HSE06 hybrid DFT run on Al₉Ni₂ [P2₁/c, monoclinic], neutral V_{Ni}, 44 atoms/cell finished: electronic density of states near the Fermi level (within about 0.4 eV) = 0.279 states/eV per atom